amorphous HfO2 on amorphous In3GaZn2O8, O atom (bonded to 3 Hf at 2.03 to 2.14 Å; 2.7 Å from the defect's centre; 4.0 Å into the amorphous HfO2 from the interface) at interstitial O (charge -2; 2.7 Å into the amorphous HfO2 from the interface) in a stack; HSE06 ΔSCF (remark: atoms' shifts narrowly missed their lab check; one small model of the interface; includes a wider rearrangement of the stack; atoms move off their sites); O 1s core-level shift relative to the same atom in the defect-free structure: -1.03 eV
α-cristobalite SiO₂(101) surface with 4.9 single silanol groups per nm², O atom (in C7H9O2Si; bonded to C and Si; accepting an H bond from O) of the adsorbed product of the step O-SiPh(OMe)2* + H2O → O-SiPh(OH)(OMe)* + MeOH (earlier: SiPh(OMe)3 binds at O-H and loses OMe as MeOH), coverage 0.61 × 10¹⁴ cm⁻²; PBEsol ΔSCF on r²SCAN+rVV10 geometries (remark: not checked against measurements; the product may have lower forms); core-level O 1s binding-energy shift (relative to O bonded to C and Si in gaseous SiPh(OMe)3): 0.17 eV
SiO₂ on strained Si₀.₇₅Ge₀.₂₅(110) lattice-matched in plane to Si, added O atom (bonded to 1 H at 0.97 Å and 1 Si at 1.60 Å with an angle of 120°; 4.8 Å into the amorphous SiO2 from the interface) at a Si dangling bond (backed by three O) with added OH (charge 0; 4.5 Å into the amorphous SiO2 from the interface) in a stack; PBEsol ΔSCF on HSE06 geometries (remark: atoms' shifts narrowly missed their lab check; one small model of the interface); O 1s XPS peak shift toward higher binding energy from the average position inside the amorphous SiO₂ before the defect is introduced: -0.42 eV; initial-state component of the O 1s binding-energy shift, referenced to the average peak position inside the pristine a-SiO₂: -0.69 eV; final-state contribution to the O 1s core-level shift relative to the mean line inside defect-free amorphous SiO₂: 0.27 eV
m-ZrO₂(010) with TiN(001) top and bottom electrodes and 5.5 additional O atoms per nm², O atom (bonded to 1 Ti at 1.95 Å and 2 Zr at 1.99 to 2.49 Å; 2.8 Å from the defect's centre; 2.0 Å into the monoclinic ZrO2(010) from the electrode's outer plane) at F on N's site (in the electrode's outer plane) in a stack; r²SCAN ΔSCF (remark: atoms' shifts narrowly missed their lab check; one small model of the interface; the shift's zero is unsure by a few tenths of an eV); BE(O 1s) − mean BE(O 1s in defect-free monoclinic ZrO₂(010), 3–5.5 Å from the metal): -0.87 eV
amorphous Al2O3 on amorphous InGaZn4O7, O atom (bonded to 2 Zn at 1.97 to 2.09 Å and 1 In at 2.18 Å; 3.8 Å from the defect's centre; 6.9 Å into the amorphous InGaZn4O7 from the interface) at N on O's site with added H (charge 0; 6.8 Å into the amorphous InGaZn4O7 from the interface) in a stack; r²SCAN ΔSCF on HSE06 geometries (remark: atoms' shifts narrowly missed their lab check; one small model of the interface; includes a wider rearrangement of the stack); O 1s core-level shift relative to the same atom in the defect-free structure: -0.06 eV
amorphous In2O3, O atom (neighbours In at 2.00 Å (which has 5 O), In at 2.08 Å (6 O), In at 2.11 Å (5 O)), defect-free, quenched sample 7; LAK ΔSCF on r²SCAN geometries (remark: not checked against measurements; a learned potential made the glass); core-electron binding energy shift ΔCEBE of O 1s from the O mean in the defect-free film: -0.55 eV
single-layer WS₂ with an amorphous HfO₂ overlayer, O atom (bonded to 3 Hf at 2.00 to 2.18 Å; 2.4 Å from the defect's centre; 4.1 Å into the amorphous HfO2 from the interface) at an O vacancy (charge +1; spin moment 1 μB; 3.2 Å into the amorphous HfO2 from the interface) in a stack; PBEsol ΔSCF on HSE06+D3(BJ) geometries (remark: atoms' shifts narrowly missed their lab check; one small model of the interface; the mean of any spin-split line); O 1s XPS peak shift toward higher binding energy from the average position inside the amorphous HfO₂ before the defect is introduced: 0.35 eV
amorphous In-Zn oxide (In:Zn = 1:3), O atom (of a hydroxyl; neighbours Zn at 1.94 Å (which has 4 O), In at 2.07 Å (6 O); H at 1.001 Å; 1.0 Å from the defect) at interstitial H (charge +1; as a hydroxyl; nearest metals Zn at 2.4 Å, Zn at 2.5 Å, In at 2.6 Å, In at 2.9 Å and Zn at 2.9 Å); r²SCAN ΔSCF (remark: a learned potential made the glass; includes a lasting rearrangement of the glass; without the cell's charged background, about 0.2 eV higher per unit of positive charge); core-electron binding energy shift ΔCEBE of O 1s from the O mean in the defect-free film: 0.82 eV
hydroxylated β-Ga2O3(010), with 5.8 terminal OH and 5.8 bridging OH per nm², O atom (in C4H10AlO; bonded to C and Al, and to Ga of the surface; accepting an H bond from O) of the adsorbed product of the step O-H* + AlMe2(OiPr) → O-AlMe(OiPr)* + CH4, coverage 0.73 per nm²; PBEsol ΔSCF on r²SCAN+rVV10 geometries (remark: not checked against measurements; the product may have lower forms); O 1s core-level shift with respect to O bound to C and Al in gaseous dimethylaluminum isopropoxide: -0.30 eV
ordered Hf₀.₅Zr₀.₅O₂ (space group No. 7), Ta_{Hf}–V_{Hf}, polar orthorhombic phase, Hf and Zr in alternate (001) planes, charge -3, atom: O with 1 Ta at 1.97 Å and 2 Zr at 2.10 to 2.23 Å, 2.0 Å from the defect; r²SCAN ΔSCF (remark: such values missed their lab check); O 1s core-level shift relative to the same site in the perfect crystal: -0.84 eV; O 1s BE shift referenced to the mean over O sites in the pristine host: -0.61 eV; initial-state contribution to the O 1s core-level shift relative to the same site in the perfect crystal: -0.69 eV; core-hole screening component of the oxygen 1s XPS chemical shift vs. the same crystallographic site in the defect-free crystal: -0.15 eV
amorphous In-Ga-Zn oxide (In:Ga:Zn = 3:1:1), O atom (of those within 4 Å) whose 1s level changes most at an O vacancy (charge 0); r²SCAN ΔSCF (remark: not checked against measurements; a learned potential made the glass; some sites may ionize in a larger cell; some sites aren't minima in HSE06; some sites include a lasting rearrangement of the glass); O 1s ⟨ΔE_b⟩ over the 6 sites with bonds to 3 In (zero at the mean O binding energy of the film without defects): -0.40 eV; site-averaged oxygen 1s core-electron binding energy shift (ΔCEBE) for the 4 sites bonded to 3 indium and 1 gallium atoms, relative to the oxygen mean in the defect-free film: 0.58 eV; mean shift in O 1s core-electron binding energy (ΔCEBE) across the 3 sites whose first coordination shell is 1 In, 1 Ga and 2 Zn, measured from the O average in the defect-free film: 0.40 eV
amorphous In-Ga oxide (In:Ga = 1:2), O atom (of a hydroxyl; neighbours Ga at 1.81 Å (which has 4 O), Ga at 2.06 Å (4 O); H at 0.981 Å; 0.98 Å from the defect) at interstitial H (charge -1; as a hydroxyl; nearest metals Ga at 2.4 Å, Ga at 2.5 Å, Ga at 2.7 Å, Ga at 2.8 Å and In at 3.2 Å); HSE06 ΔSCF on r²SCAN geometries (remark: a learned potential made the glass; it may ionize in a larger cell; metals trap two of the electrons, and in HSE06 such forms are almost never as stable as charge +1; without the cell's charged background, about 0.2 eV higher per unit of positive charge); core-electron binding energy shift ΔCEBE of O 1s from the O mean in the defect-free film: 0.51 eV
SiO₂/4H-SiC(112̄0), O atom (bonded to 1 C at 1.48 Å and 1 Si at 1.70 Å with an angle of 119°; 2.6 Å from the defect's centre; 0.9 Å into the amorphous SiO2 from the interface) at an O vacancy (charge 0; 3.1 Å into the amorphous SiO2 from the interface) in a stack; r²SCAN ΔSCF on HSE06 geometries (remark: atoms' shifts narrowly missed their lab check; one small model of the interface); O 1s XPS peak shift toward higher binding energy from the average position inside the amorphous SiO₂ before the defect is introduced: -0.89 eV
monoclinic HfO2 (space group P21/c), Nb on Hf's site next to Sn on Hf's site, charge +1, atom: O with 1 Sn at 2.07 Å, 1 Nb at 2.08 Å and 1 Hf at 2.10 Å, 2.1 Å from the defect; r²SCAN ΔSCF (remark: such values missed their lab check); O 1s core-level shift relative to the same site in the perfect crystal: 0.44 eV; O 1s BE shift referenced to the mean over O sites in the pristine host: 0.20 eV; initial-state contribution to the O 1s core-level shift relative to the same site in the perfect crystal: 0.69 eV; core-hole screening component of the oxygen 1s XPS chemical shift vs. the same crystallographic site in the defect-free crystal: -0.25 eV
non-crystalline In-Zn oxide of metal composition In:Zn = 1:2, O atom (of a hydroxyl; neighbours Zn at 2.02 Å (which has 4 O), In at 2.15 Å (6 O), In at 2.26 Å (6 O); H at 1.003 Å; 1.0 Å from the defect) at interstitial H (charge +1; as a hydroxyl; nearest metals Zn at 2.2 Å, Zn at 2.5 Å, In at 2.6 Å, In at 2.6 Å and In at 2.8 Å); HSE06 ΔSCF on r²SCAN geometries (remark: a learned potential made the glass; without the cell's charged background, about 0.2 eV higher per unit of positive charge); core-electron binding energy shift ΔCEBE of O 1s from the O mean in the defect-free film: 1.22 eV
amorphous HfO2 between Ti3AlC(001) electrodes, O atom (bonded to 1 Ti at 2.00 Å and 2 Hf at 2.00 to 2.04 Å; 4.1 Å from the defect's centre; 2.0 Å into the amorphous HfO2 from the electrode's outer plane) at a C vacancy (2.0 Å into the electrode from the electrode's outer plane) in a stack; PBEsol ΔSCF on r²SCAN geometries (remark: atoms' shifts narrowly missed their lab check; one small model of the interface; the stack's own moments are left out; the shift's zero is unsure by a few tenths of an eV); O 1s binding energy minus its average over sites 3 to 5.5 Å from the metal in amorphous HfO₂ without the defect: -0.52 eV; initial-state component of the O 1s CLS vs. the mean line in defect-free a-HfO₂ at 3–5.5 Å from the metal: -0.15 eV; core-hole screening contribution to the O 1s binding energy shift, referenced to the average over sites 3–5.5 Å from the metal in defect-free a-HfO₂: -0.37 eV
amorphous ZrO2 on amorphous Al2O3, O atom (bonded to 1 H at 0.97 Å and 3 Zr at 2.17 to 2.66 Å; bonded to the added H; 2.0 Å into the amorphous ZrO2 from the interface) at interstitial H (charge +1; 2.4 Å into the amorphous ZrO2 from the interface) in a stack; HSE06 ΔSCF (remark: atoms' shifts narrowly missed their lab check; one small model of the interface); O 1s XPS peak shift toward higher binding energy from the average position inside the amorphous ZrO₂ before the defect is introduced: 1.48 eV
amorphous In-Ga oxide (In:Ga = 3:1), O atom (neighbours Ga at 1.97 Å (which has 5 O), In at 2.24 Å (4 O), In at 2.24 Å (6 O), In at 2.28 Å (5 O); 2.61 Å from the defect) at an O vacancy (charge 0; the missing O was bonded to 3 In and 1 Ga; nearest metals In at 1.7 Å, In at 2.0 Å, Ga at 2.4 Å, In at 2.7 Å and In at 3.6 Å); LAK ΔSCF on r²SCAN geometries (remark: not checked against measurements; a learned potential made the glass); core-electron binding energy shift ΔCEBE of O 1s from the O mean in the defect-free film: 0.24 eV
Hf₀.₅Zr₀.₅O₂/SiO₂/Si(001), O atom (bonded to 1 Si at 1.63 Å and 1 Zr at 1.94 Å with an angle of 130°; 3.1 Å from the defect's centre; 2.2 Å into the amorphous SiO2 from the SiO2/Hf0.5Zr0.5O2 interface nearest the channel's lower face) at interstitial H (charge -1; 2.5 Å into the amorphous SiO2 from the SiO2/Hf0.5Zr0.5O2 interface nearest the channel's lower face) in a stack; r²SCAN ΔSCF on HSE06 geometries (remark: atoms' shifts narrowly missed their lab check; one small model of the interface; atoms move off their sites; a final state kept from drawing electrons into an empty level); ΔBE of O 1s (reference: mean line inside the a-SiO₂ on top of the channel, defect absent): -1.47 eV
Al2O3 on As-terminated In0.5Ga0.5As(001), O atom (bonded to 3 Al at 1.84 to 1.89 Å; 2.5 Å from the defect's centre; 3.4 Å into the amorphous Al2O3 from the interface) at an O vacancy (charge 0; 1.0 Å into the amorphous Al2O3 from the interface) in a stack; PBEsol ΔSCF on HSE06 geometries (remark: atoms' shifts narrowly missed their lab check; one small model of the interface; the alloy is an ordered stand-in; includes a wider rearrangement of the stack); O 1s core-level shift relative to the same atom in the defect-free structure: -0.20 eV; contribution of initial-state effects to the oxygen 1s XPS shift compared with the same atom without the defect: -0.01 eV; screening part of the defect-induced O 1s core-level shift (same atom, with vs. without the defect): -0.19 eV
bilayer of a-HfO₂ on top of a-Al₂O₃, O atom (bonded to 3 Al at 1.73 to 1.87 Å; 4.8 Å from the defect's centre; 4.2 Å into the amorphous Al2O3 from the interface) at an O vacancy (charge 0; 3.1 Å into the amorphous Al2O3 from the interface) in a stack; HSE06 ΔSCF (remark: atoms' shifts narrowly missed their lab check; one small model of the interface); O 1s core-level shift relative to the same atom in the defect-free structure: -0.08 eV
a-Al₂O₃/β-Ga₂O₃(2̄01), O atom (bonded to 3 Al at 1.76 to 1.83 Å; 2.9 Å from the defect's centre; 3.3 Å into the amorphous Al2O3 from the interface) at an O vacancy with added H (charge +3; 1.6 Å into the amorphous Al2O3 from the interface) in a stack; HSE06 ΔSCF (remark: atoms' shifts narrowly missed their lab check; one small model of the interface; the glass has partly ordered; includes a wider rearrangement of the stack; atoms move off their sites; the passivant doesn't stay bonded at the defect); O 1s core-level shift relative to the same atom in the defect-free structure: 1.24 eV
4H-SiC slab with a bare (112̄0) face, O atom (bonded to C, and to Si of the surface) of intact adsorbed acetylacetone (enol), coverage 0.93 × 10¹⁴ cm⁻²; HSE06 ΔSCF on r²SCAN+rVV10 geometries (remark: not checked against measurements; at best metastable, as a reacted form is lower); O 1s core-electron binding energy (CEBE) shift referenced to O attached to C in an isolated Hacac molecule: -0.76 eV
orthorhombic Hf₀.₅Zr₀.₅O₂(100)/amorphous SiO₂ stack, O atom (bonded to 2 Si at 1.62 Å with an angle of 116°; 3.7 Å from the defect's centre; 1.7 Å into the amorphous SiO2 from the interface) at an O vacancy (charge +2; 0.6 Å into the amorphous SiO2 from the interface) in a stack; PBEsol ΔSCF on HSE06 geometries (remark: atoms' shifts narrowly missed their lab check; one small model of the interface; the alloy is an ordered stand-in; includes a wider rearrangement of the stack; atoms move off their sites; includes this model's interface dipole); O 1s core-level shift from the average line within undefected orthorhombic-phase Hf₀.₅Zr₀.₅O₂: 1.95 eV; initial-state component of the O 1s BE shift with respect to the mean line in undefected orthorhombic Hf₀.₅Zr₀.₅O₂: 0.66 eV; final-state contribution to the O 1s core-level shift relative to the average line inside defect-free orthorhombic Hf₀.₅Zr₀.₅O₂: 1.29 eV
non-crystalline In-Zn oxide of metal composition In:Zn = 1:1, O atom (neighbours In at 2.10 Å (which has 6 O), In at 2.14 Å (5 O), In at 2.15 Å (6 O); 2.86 Å from the defect) at interstitial H (charge -1; as H on metal; nearest metals Zn at 1.6 Å, In at 1.9 Å, Zn at 2.2 Å, In at 3.2 Å and In at 3.2 Å); LAK ΔSCF on r²SCAN geometries (remark: not checked against measurements; a learned potential made the glass; usually not the lowest form at this charge; without the cell's charged background, about 0.2 eV higher per unit of positive charge); core-electron binding energy shift ΔCEBE of O 1s from the O mean in the defect-free film: -0.34 eV
(001)Si/HfO₂ structure, O atom (bonded to 2 Hf at 1.97 Å with an angle of 148°; 1.0 Å from the defect's centre; 2.6 Å into the amorphous HfO2 from the interface) at an O vacancy (charge +2; 2.7 Å into the amorphous HfO2 from the interface) in a stack; PBEsol ΔSCF on HSE06 geometries (remark: atoms' shifts narrowly missed their lab check; one small model of the interface; includes a wider rearrangement of the stack; atoms move off their sites); O 1s XPS peak shift toward higher binding energy from the average position inside the amorphous HfO₂ before the defect is introduced: -0.22 eV; initial-state component of the O 1s binding-energy shift, referenced to the average peak position inside the pristine a-HfO₂: -0.02 eV; final-state contribution to the O 1s core-level shift relative to the mean line inside defect-free amorphous HfO₂: -0.20 eV
adsorbate-free Ir(111), O atom (bonded to 3 Ir of the surface) of the adsorbed product of the step MoO2Cl2 → MoOCl2* + O*, coverage 0.98 × 10¹⁴ cm⁻²; RPBE ΔSCF on r²SCAN+rVV10 geometries (remark: not checked against measurements; the product may have lower forms); O 1s binding energy shift relative to O bonded to Mo in gas-phase MoO₂Cl₂ (work function of the adsorbate-free surface added): -2.65 eV
Ru(0001), with a full layer of H in fcc hollows, O atom (in C8H21HfO4; bonded to H, C and Hf) of reacted Hf(OEt)4 (turned into C8H21HfO4 (with H from the slab, on Ru)), coverage 0.63 per nm²; RPBE ΔSCF on r²SCAN+rVV10 geometries (remark: not checked against measurements; other products may be lower); core-level O 1s binding-energy shift (relative to O bonded to C and Hf in gaseous Hf(OEt)4, a mean over 4 such atoms, after adding the adsorbate-free surface's work function): 1.53 eV
Al₂O₃ on (0001) GaN, O atom (bonded to 2 Al at 1.80 to 1.87 Å and 1 Ga at 1.84 Å; 2.9 Å from the defect's centre; 0.7 Å into the amorphous Al2O3 from the interface at the Ga face (0001) of GaN) at an O vacancy with added 2 H (charge 0; 0.7 Å into the amorphous Al2O3 from the interface at the Ga face (0001) of GaN) in a stack; HSE06 ΔSCF (remark: atoms' shifts narrowly missed their lab check; one small model of the interface; the glass has partly ordered); O 1s XPS peak shift toward higher binding energy from the average position inside the amorphous Al₂O₃ before the defect is introduced: -0.89 eV
bare GaN (101̄0) substrate, O atom (bonded to N, and to Ga of the surface) of intact adsorbed N2O, coverage 1.01 × 10¹⁴ cm⁻²; PBEsol ΔSCF on r²SCAN+rVV10 geometries (remark: not checked against measurements); ΔBE(O 1s) vs. O bonded to N in N₂O(g): -5.25 eV
a-In–Ga–Zn–O with cation ratio In:Ga:Zn = 5:1:6, O atom (of a hydroxyl; neighbours In at 2.09 Å (which has 6 O), Zn at 2.12 Å (4 O), In at 2.34 Å (5 O); H at 0.975 Å; 0.98 Å from the defect) at interstitial H (charge -1; as a hydroxyl; nearest metals Zn at 2.4 Å, In at 2.4 Å, Zn at 2.4 Å, In at 2.5 Å and Zn at 2.9 Å); HSE06 ΔSCF on r²SCAN geometries (remark: a learned potential made the glass; the structure isn't a minimum in HSE06; it may ionize in a larger cell; metals trap two of the electrons, and in HSE06 such forms are almost never as stable as charge +1; without the cell's charged background, about 0.2 eV higher per unit of positive charge); core-electron binding energy shift ΔCEBE of O 1s from the O mean in the defect-free film: 1.28 eV
(001)Si/Al₂O₃ structure, O atom (bonded to 3 Al at 1.76 to 1.99 Å; 2.4 Å from the defect's centre; 5.1 Å into the amorphous Al2O3 from the interface) at an O vacancy (charge 0; 6.7 Å into the amorphous Al2O3 from the interface) in a stack; PBEsol ΔSCF on HSE06 geometries (remark: atoms' shifts narrowly missed their lab check; one small model of the interface; includes a wider rearrangement of the stack); O 1s core-level shift relative to the same atom in the defect-free structure: 0.02 eV; contribution of initial-state effects to the oxygen 1s XPS shift compared with the same atom without the defect: 0.08 eV; screening part of the defect-induced O 1s core-level shift (same atom, with vs. without the defect): -0.06 eV